Calculated properties

gaseous RuCl(NH2), name: amidochlororuthenium by PBE0-D3(BJ)//ωB97X-D3(BJ) -> triplet–quintet electronic energy gap, E(triplet) − E(quintet) 0.42 eV
gaseous MoMe3⁻, quintet, anion of: trimethylmolybdenum by PBE0-D3(BJ)//ωB97X-D3(BJ) (remark: the triplet is spin-contaminated, so the true gap may differ much; a ground state's spin is unsure) -> triplet–quintet electronic energy gap, E(triplet) − E(quintet) 0.06 eV
gaseous MoCl(PMe3)2⁺, quintet, cation of: chlorobis(trimethylphosphine)molybdenum by PBE0-D3(BJ)//ωB97X-D3(BJ) -> triplet–quintet electronic energy gap, E(triplet) − E(quintet) 0.45 eV
gaseous RhS⁺, quintet, cation of: rhodium monosulfide by ωB97M-V//ωB97X-D3(BJ) (remark: the triplet is spin-contaminated, so the true gap may differ much) -> triplet–quintet electronic energy gap, E(triplet) − E(quintet) 0.20 eV
gaseous OsF4, name: osmium tetrafluoride by B2GP-PLYP-D3(BJ)//ωB97X-D3(BJ) (remark: a ground state's spin is unsure) -> triplet–quintet electronic energy gap, E(triplet) − E(quintet) 0.06 eV
gaseous ReO⁻, quintet, anion of: rhenium monoxide by ωB97M-V//ωB97X-D3(BJ) (remark: the triplet is spin-contaminated, so the true gap may differ much) -> triplet–quintet electronic energy gap, E(triplet) − E(quintet) 0.54 eV
gaseous WFCl2⁻, quintet, anion of: dichlorofluorotungsten by B2GP-PLYP-D3(BJ)//ωB97X-D3(BJ) (remark: a ground state's spin is unsure) -> triplet–quintet electronic energy gap, E(triplet) − E(quintet) 0.03 eV
gaseous RuH2Cl⁺, quintet, rearranged, cation of: chlorodihydridoruthenium by PBE0-D3(BJ)//ωB97X-D3(BJ) (remark: a ground state's spin is unsure) -> triplet–quintet electronic energy gap, E(triplet) − E(quintet) 0.21 eV
gaseous WCl(NH2), name: amidochlorotungsten by PBE0-D3(BJ)//ωB97X-D3(BJ) (remark: a ground state's spin is unsure) -> triplet–quintet electronic energy gap, E(triplet) − E(quintet) 0.51 eV
gaseous OsBr⁻, quintet, anion of: osmium monobromide by B2GP-PLYP-D3(BJ)//ωB97X-D3(BJ) (remark: the triplet is spin-contaminated, so the true gap may differ much) -> triplet–quintet electronic energy gap, E(triplet) − E(quintet) 0.72 eV
gaseous MoBr2(CO), name: dibromo(carbonyl)molybdenum by B2GP-PLYP-D3(BJ)//ωB97X-D3(BJ) -> triplet–quintet electronic energy gap, E(triplet) − E(quintet) 0.00 eV
gaseous RuOCl⁻, quintet, anion of: chlorooxoruthenium by PBE0-D3(BJ)//ωB97X-D3(BJ) -> triplet–quintet electronic energy gap, E(triplet) − E(quintet) 0.42 eV
gaseous NbI2⁻, quintet, anion of: niobium diiodide by B2GP-PLYP-D3(BJ)//ωB97X-D3(BJ) -> triplet–quintet electronic energy gap, E(triplet) − E(quintet) 0.38 eV
gaseous IrFCl⁺, quintet, cation of: chlorofluoroiridium by B2GP-PLYP-D3(BJ)//ωB97X-D3(BJ) (remark: the triplet is spin-contaminated, so the true gap may differ much) -> triplet–quintet electronic energy gap, E(triplet) − E(quintet) 0.36 eV
gaseous FeH2(CO), name: carbonyldihydridoiron by ωB97M-V//ωB97X-D3(BJ) (remark: a ground state's spin is unsure) -> triplet–quintet electronic energy gap, E(triplet) − E(quintet) 0.22 eV
gaseous Ru(Me-amd)⁻, quintet, anion of: (N,N'-dimethylacetamidinato)ruthenium by B2GP-PLYP-D3(BJ)//ωB97X-D3(BJ) (remark: the triplet is spin-contaminated, so the true gap may differ much) -> triplet–quintet electronic energy gap, E(triplet) − E(quintet) 0.37 eV
gaseous V(OH), name: hydroxovanadium by r2SCAN-D4//ωB97X-D3(BJ) (remark: the triplet is spin-contaminated, so the true gap may differ much) -> triplet–quintet electronic energy gap, E(triplet) − E(quintet) 0.80 eV
gaseous RuMeF2⁺, quintet, cation of: difluoro(methyl)ruthenium by ωB97M-V//ωB97X-D3(BJ) (remark: a ground state's spin is unsure) -> triplet–quintet electronic energy gap, E(triplet) − E(quintet) 0.08 eV
gaseous Mn(allyl)2⁻, quintet, anion of: bis(allyl)manganese by ωB97M-V//ωB97X-D3(BJ) (remark: the triplet is spin-contaminated, so the true gap may differ much; a ground state's spin is unsure) -> triplet–quintet electronic energy gap, E(triplet) − E(quintet) 0.26 eV
gaseous FeOF⁺, quintet, cation of: fluorooxoiron by ωB97M-V//ωB97X-D3(BJ) (remark: the triplet is spin-contaminated, so the true gap may differ much; a ground state's spin is unsure) -> triplet–quintet electronic energy gap, E(triplet) − E(quintet) 0.16 eV
gaseous RuOI⁻, quintet, anion of: iodooxoruthenium by ωB97M-V//ωB97X-D3(BJ) -> triplet–quintet electronic energy gap, E(triplet) − E(quintet) 0.28 eV
gaseous CoClBr⁺, quintet, cation of: bromochlorocobalt by ωB97M-V//ωB97X-D3(BJ) (remark: the triplet is spin-contaminated, so the true gap may differ much) -> triplet–quintet electronic energy gap, E(triplet) − E(quintet) 0.27 eV
gaseous MnO2⁻, quintet, anion of: manganese dioxide by ωB97M-V//ωB97X-D3(BJ) -> triplet–quintet electronic energy gap, E(triplet) − E(quintet) 0.41 eV
gaseous W(CO)(N2), name: carbonyl(dinitrogen)tungsten by ωB97M-V//ωB97X-D3(BJ) (remark: a ground state's spin is unsure) -> triplet–quintet electronic energy gap, E(triplet) − E(quintet) 0.10 eV